Simulation summary

Task: estimate the vdW-DF result for CuScSbCl (space group R3m).
Answer: mean Fermi speed 5.384 10⁵ m/s

Task: estimate the RPBE result for the Ag-Au-Sn compound AgAu2Sn (space group F-43m, no. 216).
Answer: mean Fermi speed 9.657 10⁵ m/s

Q: What does LDA+U give for the Y-Au compound YAu2 (space group P6/mmm, no. 191) (at 3 GPa) (remark: doubtful)?
A: The mean Fermi speed is 5.339 10⁵ m/s.

Task: estimate the LDA (VWN) result for the cadmium cobalt oxide CdCoO2 (space group R-3m, no. 166) (+3.6% biaxial strain in the (0001) plane).
Answer: mean Fermi speed 0.559 10⁵ m/s, spin polarization near EF -98.30 % and max. atomic spin moment ms 2.533 μ_B

Task: estimate the WC result for the Ca-Sn compound CaSn (space group Cmcm, no. 63) (remark: doubtful).
Answer: mean Fermi speed 4.147 10⁵ m/s

Q: What does DFT (LDA) give for Fe3Cu (space group Cmmm) (remark: doubtful)?
A: The mean Fermi speed is 2.635 10⁵ m/s.

Task: estimate the DFT-PBE result for CdPbBi2 (space group P-4m2).
Answer: mean Fermi speed 6.241 10⁵ m/s

Task: estimate the DFT-r2SCAN result for the Mg-Eu compound MgEu (space group Pm-3m, no. 221) (-1% uniaxial strain along [001]).
Answer: mean Fermi speed 2.622 10⁵ m/s and max. atomic spin moment ms 6.562 μ_B

Task: estimate the DFT-PBEsol result for the Pd-Cu-Sn-Bi compound PdCuSnBi (space group P3m1, no. 156) (on the lattice of AuCuSnBi) (remark: doubtful).
Answer: mean Fermi speed 8.828 10⁵ m/s

Task: estimate the LDA (VWN) result for the Ta-Co-Ag compound TaCo2Ag (space group P4/mmm, no. 123).
Answer: mean Fermi speed 4.163 10⁵ m/s

Q: What does DFT-PBE give for nickeline (NiAs) (+0.75% uniaxial strain along [11-20]) (remark: doubtful)?
A: The mean Fermi speed is 5.270 10⁵ m/s.

Q: What does SCAN give for In2NSb (space group P3m1, no. 156) (remark: doubtful)?
A: The mean Fermi speed is 3.737 10⁵ m/s.

Task: estimate the DFT-r2SCAN result for L12 TiPd3.
Answer: mean Fermi speed 2.648 10⁵ m/s

Task: estimate the DFT-PBEsol result for ordered Al0.5Ga0.5Bi (space group P4/mmm, no. 123) (remark: doubtful).
Answer: mean Fermi speed 8.803 10⁵ m/s

Q: What does DFT-PBEsol give for hcp Ir (space group P63/mmc, no. 194) (at 5 GPa) (remark: doubtful)?
A: The mean Fermi speed is 5.506 10⁵ m/s.

Q: What does DFT-PBE give for the barium platinum germanide BaPtGe (space group P-6m2, no. 187) (on the lattice of BaPtSb) (remark: doubtful)?
A: The mean Fermi speed is 3.405 10⁵ m/s.

Q: What does DFT-PBEsol give for the indium bismuth sulfide InBiS2 (space group P-6m2, no. 187) (at 3 GPa)?
A: The mean Fermi speed is 4.119 10⁵ m/s.

Task: estimate the DFT-PBE result for the barium platinum antimonide BaPtSb (space group P-6m2, no. 187) (remark: doubtful).
Answer: mean Fermi speed 4.383 10⁵ m/s

Q: What does MS2 give for the hafnium ruthenium nitride HfRuN2 (space group P-6m2, no. 187) (remark: doubtful)?
A: The mean Fermi speed is 2.901 10⁵ m/s.

Q: What does WC give for InN (space group P-6m2)?
A: The mean Fermi speed is 4.060 10⁵ m/s.

Task: estimate the DFT-r2SCAN result for the Co-Ag-Al compound CoAgAl (space group I4mm, no. 107) (+1.6% uniaxial strain along [001]).
Answer: mean Fermi speed 4.677 10⁵ m/s

Task: estimate the DFT-PBEsol result for Hg2SSe (space group Pmm2) (on the lattice of Pb2SSe).
Answer: mean Fermi speed 2.990 10⁵ m/s

Task: estimate the DFT (LDA) result for Zr2PO (space group R-3m, no. 166) (at 7.5 GPa).
Answer: mean Fermi speed 5.418 10⁵ m/s

Task: estimate the DFT-PBEsol result for Sn2NTe (space group Pmm2, no. 25) (remark: doubtful).
Answer: mean Fermi speed 6.930 10⁵ m/s

Task: estimate the DFT-PBE result for LuAu2 (space group I4/mmm) (remark: doubtful).
Answer: mean Fermi speed 7.238 10⁵ m/s

Task: estimate the rSCAN result for bcc Au.
Answer: mean Fermi speed 14.66 10⁵ m/s

Task: estimate the DFT (LDA) result for the Fe-Ir compound FeIr3 (space group Pm-3m, no. 221) (remark: doubtful).
Answer: mean Fermi speed 5.612 10⁵ m/s and max. atomic spin moment ms 0.000 μ_B

Task: estimate the SCAN result for InAgCu2 (space group P-3m1).
Answer: mean Fermi speed 9.941 10⁵ m/s

Task: estimate the DFT-PBE result for the niobium carbide NbC (space group P63/mmc, no. 194) (remark: doubtful).
Answer: mean Fermi speed 4.243 10⁵ m/s

Q: What does DFT-PBE give for L12 PtNi3 (remark: doubtful)?
A: The mean Fermi speed is 2.274 10⁵ m/s.

Task: estimate the DFT-PBE result for L12 Ni3Si.
Answer: mean Fermi speed 1.632 10⁵ m/s

Q: What does revPBE give for NaSb (space group P4/mmm)?
A: The mean Fermi speed is 10.12 10⁵ m/s.